First-principles data

[HSE06 on r2SCAN+rVV10 geometries] Y:Hf0.25Zr0.75O2 in the antipolar Pbca phase, 12.5 cation% Y, with compensating V_O on 3.12% of O sites, no applied stress, one SQS realization with cell contents Zr21Hf7Y4O62 (remark: not checked against measurements; a more distorted form of the stress-free polar phase is lower): ΔE relative to the polar Pca2_1 phase = -17.9 meV per formula unit
[r2SCAN] amorphous Ga2O3, O atom (bonded to 3 Ga; 2.66 Å from the defect) at an O vacancy holding two H (charge 0; as two H on metals; the missing O was bonded to 3 Ga; nearest metals Ga at 1.7 Å, Ga at 2.1 Å, Ga at 2.9 Å, Ga at 3.2 Å and Ga at 3.5 Å) (remark: such values missed their lab check; a learned potential made the glass): ¹⁷O NMR quadrupolar coupling parameter C_Q = 6.25 MHz, η (EFG) = 0.37
[RPBE on rescaled rev-vdW-DF2 geometries] P migration toward the surface in the Al-terminated γ-TiAl(110) slab, indices of the four-atom cell, 1.5 P atoms/nm², from its most stable site up to 2.15 Å deep to that on the surface (remark: not checked against measurements; the saddle leads to a state with a displaced host atom; not the effective barrier, as the route passes a lower minimum that would trap the atom): energy of the saddle point relative to the starting site, without zero-point energy = 0.41 eV
[HSE06 on r2SCAN geometries] amorphous indium gallium oxide with an atomic In:Ga ratio of 1:1, O atom (bonded to 1 In and 2 Ga; 3.43 Å from the defect) at an O vacancy (charge 0; the missing O was bonded to 1 In and 2 Ga; nearest metals Ga at 1.5 Å, Ga at 1.7 Å, In at 2.3 Å, In at 3.5 Å and In at 3.6 Å) (remark: such values missed their lab check; a learned potential made the glass): ¹⁷O NMR quadrupolar coupling parameter C_Q = -5.45 MHz
[r2SCAN-D4/SMD//B3LYP-D4] Zn-O bond-breaking step in the etching of In, Ga, Zn or Sn oxide (e.g. IGZO or ITO, modeled by the Zn(OH)(H2O)2-OSn(OH)3 cluster) by aqueous HF2⁻, explicit solvation by 3 extra H2O, etchant conc. 1 M, alternate mechanism to the lowest found, via initial addition of the new ligand to the metal (remark: this method missed its lab check; the metal has fewer neighbors than in many solids, so may react far more easily than its film; the metal may hold too few waters; ωB97M-V's barriers on metals are below measured ones; forms with a further bridge, which can be much lower, were left out): activation free energy at 25 °C (largest rise from the reactants or any earlier minimum) = 39.1 kJ mol⁻¹
[RPBE//rev-vdW-DF2] SiH3SiH2 adsorbed on Ir(211) already carrying 3.7 Si adatoms per square nanometre, 1.09 nm² surface supercell (remark: the same calculation in rev-vdW-DF2 missed its lab check on clean surfaces; a pose with a barely broken bond is lower; an adsorbed state may be short-lived): formation energy referenced to gas-phase SiH4 and H2 = -0.29 eV
[ωB97X-D3(BJ)] transition state for conversion of BH2Br and H2 into BH3 and HBr by homogeneous vapor-phase protonolysis, reaction path with 2S+1 = 1: bond-breaking B···Br distance = 2.33 Å, Mayer bond order of the breaking B–Br bond = 0.57, r_H–H (bond being broken) = 1.22 Å, MBO(H–H) for the bond being broken = 0.20, B-H distance (forming bond) = 1.25 Å, BO_Mayer(B–H) of the forming bond = 0.71
[HSE06 ΔSCF on r2SCAN geometries] amorphous mixed oxide of indium, gallium and zinc in the atomic proportions 5:1:3, In atom (neighbours O at 2.07, 2.13, 2.14, 2.16 and 2.26 Å; nearest metal Zn at 3.09 Å; 3.61 Å from the defect) at interstitial H (charge +1; as a hydroxyl; nearest metals In at 2.5 Å, In at 2.6 Å, Zn at 2.6 Å, In at 2.7 Å and Zn at 2.7 Å) (remark: not checked against measurements; a learned potential made the glass; without the cell's charged background, about 0.2 eV higher per unit of positive charge): In 3d chemical shift in binding energy, referenced to the average of all In sites in the defect-free film = 0.22 eV
[RPBE//rev-vdW-DF2] decomposition of surface-bound N2O to surface-bound NO and N on Mo(110) with 10.7 coadsorbed CO per nm², 1.12 nm² surface supercell (remark: not checked against measurements; an adsorbed state may be short-lived): energy of reaction with all species adsorbed separately = -1.32 eV
[HSE06] Si vacancy with added 4 H near the interface of SiO2 on the polar faces of 4H-SiC, 0.7 Å from the SiO2/4H-SiC(0001) Si-face interface (interface 1), on the 4H-SiC side (remark: one site in one model; not checked against measurements): binding energy (positive if bound) relative to 4 free H atoms (Fermi level at the CBM of 4H-SiC) = 13.51 eV
[r2SCAN] restructured form of amorphous Al2O3 with OH, subsequently with OH swapped for Cl at 5.4/nm², recoil ejection of AlCl from the surface, kick along the outward normal to the group fragment of 1 Al and 1 Cl as a whole with ligands that it shared with its neighbours, which has 3 Al-O and 1 Cl-Al bonds to the surface and whose Al lies 3.80 Å below the highest atom, 1.11 nm² cell at 0 K (remark: not checked against measurements; a learned potential made the glass): frozen-atom removal energy (to take neutral fragment of 1 Al and 1 Cl far away with every atom frozen) = 12.27 eV
[LAK on r2SCAN geometries] amorphous In-Ga-Zn oxide (In:Ga:Zn = 1:4:1), O atom (bonded to 1 In and 3 Ga; 2.41 Å from the defect) at interstitial H (charge -1; as H on metal; nearest metals Ga at 1.6 Å, Ga at 1.6 Å, Ga at 2.5 Å, Ga at 3.1 Å and Ga at 3.3 Å) (remark: such values missed their lab check; a learned potential made the glass; usually not the lowest form at this charge; includes a lasting rearrangement of the glass): ¹⁷O NMR quadrupolar coupling parameter C_Q = -3.84 MHz
[B3LYP-D4/C-PCM] Si–H oxidation reaction between SiH2(OH)-H and H2O2 in water, stepwise oxidative pathway, 1 M etchant, 3 added explicit waters (remark: this method missed its lab check): free-energy increase ΔG at 25 °C between the two states identified by ωB97M-V as setting the barrier = 108.1 kJ mol⁻¹
[r2SCAN] In2O3 in the amorphous phase, In atom (bonded to 6 O at 2.06 to 2.64 Å), defect-free quenched configuration #5 (remark: such values missed their lab check, which had only other elements; a learned potential made the glass): ¹¹⁵In C_Q = -349 MHz, η (EFG) = 0.05
[r2SCAN] α-quartz SiO2(0001) with 9.7 geminal silanols per nm², then modified (OH replaced by Cl: 0.7 per nm²), recoil ejection of SiCl(OH) from the surface, kick along the outward normal to the group SiCl(OH) as a whole, which has 2 Si-O bonds to the surface and whose Si lies 1.60 Å below the highest atom, 1.44 nm² cell at 0 K (remark: not checked against measurements): neutral SiCl(OH) removal energy at frozen geometry = 11.03 eV
[ωB97M-V//r2SCAN+rVV10] m-ZrO2(-111) fluorinated to 18.0 F per nm², reaction Zr(acac)* + F* + Hacac(g) → Zr(acac)2* + HF(g) at a top Zr atom (originally bonded to 6 F; already out on the surface, 6.4 Å from its lattice site), for a reconstructed variant of the surface, lateral cell area 1.33 nm² (remark: not checked against measurements; includes a rearrangement of the surface; the last uptake includes an O atom's return to its site; the surface has many rebuilt forms, and lower ones may exist; the surface is metastable, as it has a lower form): reaction energy of the ligand's uptake = -0.85 eV
[ωB97X-D3(BJ)] Mo(N(CH3)2)3(SiH3) + SiH3N(CH3)2 product channel of the gas-phase Mo(N(CH3)2)4 + Si2H6 reaction (remark: a ground state's spin is unsure): ΔS_r(T = 298 K, P = 1 bar) = 53.6 J/(mol K), ΣZPE(products) − ΣZPE(reactants) = 0.4 kJ mol⁻¹
[ωB97M-V/SMD//B3LYP-D4] oxidation of the Si–Ge bond in SiH(GeH3)(OH)-GeH3 (a cluster model of SiGe) by aqueous H2O2 in the presence of F⁻, extra explicit H2O: 3, etchant: 1 M and preassociated, oxidation: multistep (remark: this method missed its lab check): electronic energy of the reactant complex relative to the isolated reactants = -45.3 kJ mol⁻¹, electronic energy change from the isolated reactants to the first TS (silicon–oxygen bond formation and hydrogen transfer) = 5.6 kJ mol⁻¹, ΔE_elec of the intermediate (adduct) vs. separated reactants = -4.5 kJ mol⁻¹, electronic energy of the second transition state relative to the separated reactants (Ge-O forms, Si-Ge breaks, O-O breaks and 2 H transfers) = 17.5 kJ/mol, electronic energy ΔE of the product complex referenced to the free reactants = -498.0 kJ mol⁻¹
[r2SCAN with HSE06 band edges] ordered Ga0.125Al0.875N [Cm], scandium at the gallium position, chemically ordered alloy, growth conditions giving the lowest formation energy, Δμ(Sc) = -3.06 eV, Δμ(Ga) = 0 eV with respect to elemental Sc and Ga (remark: not checked against measurements): defect formation energy ΔH_D,q (q = 0, E_F = E_V) = 1.28 eV, defect formation energy ΔH_D,q (q = -1, E_F = E_V) = 6.89 eV, defect formation energy with E_F halfway between the VBM and CBM = 1.28 eV
[rev-vdW-DF2//r2SCAN+rVV10] β-phase Si3N4(0001) at coverages of 6.0 NH2 nm⁻² and 6.0 NH nm⁻², reaction Al-N-H* + SiH2I2 → Al-N-SiH2I* + HI (next cycle's ligand exchange; following N-H* + AlMe3 → N-AlMe2* + CH4 and then N-AlMe2* + NH3 → N-AlMe(NH2)* + CH4 and then N-AlMe(NH2)* + NH3 → N-Al(NH2)2* + CH4; the grafted Al is bonded to one N and two NH2 of the surface), 1.50 nm² surface cell (remark: r2SCAN+rVV10 missed its lab check on barriers; a barrierless path may exist; a higher saddle may lie on the way; the saddle covers only a later part of the step): E_act (adsorbed reactants → TS) = 0.68 eV, barrier height measured from the separated reactants = -0.90 eV, overall energy barrier including desorption (largest rise from any state to a subsequent one) = 1.36 eV
[r2SCAN] amorphous In-Zn oxide (In:Zn = 1:2), Zn atom (bonded to 5 O; to 4 O without the defect; 3.85 Å from the defect) at an O vacancy (charge +2; the missing O was bonded to 1 In and 3 Zn; nearest metals Zn at 1.6 Å, Zn at 2.2 Å, Zn at 2.2 Å, In at 3.2 Å and In at 3.3 Å) (remark: such values missed their lab check; a learned potential made the glass; includes a lasting rearrangement of the glass): C_Q(⁶⁷Zn) = -22.3 MHz, η (EFG) = 0.35
[HSE06 (partly with r2SCAN force constants) + T-matrix] gallium nitride (GaN), fluorine at the nitrogen position, in the q = +2 charge state (remark: not checked against measurements; the defect's scattering is probably a little low; a charged defect's resonance can depend on the cell's size): frequency of the lowest phonon-scattering resonance, sharp or broad, determined from scattering phase shifts = 3.1 THz
[HSE06] h-boron nitride, carbon at the boron position next to magnesium at the boron position, at the measured lattice, charge -1, spin 1/2, about C1 symmetry, nucleus: N with 1 C at 1.41 Å and 2 B at 1.43 to 1.46 Å, 1.41 Å from the atom with the most spin (remark: this charge is never the stable one): smallest-magnitude principal value of the ¹⁴N hyperfine tensor = -2.67 MHz, intermediate-magnitude principal value of the ¹⁴N hyperfine tensor = -4.53 MHz, largest-magnitude principal value of the ¹⁴N hyperfine tensor = -4.69 MHz, core-polarization correction to the ¹⁴N Fermi-contact hyperfine coupling = 0.40 MHz
[RPBE on rescaled r2SCAN geometries] rhenium (Re) [P63/mmc], freestanding 1.12-nm-thick (0001)-oriented thin film, 5-layer slab (remark: not checked against measurements): formation energy per atom relative to the parent bulk crystal at 0 K = 0.418 eV/atom, excess energy normalized by the nominal surface area at 0 K = 2.50 J/m²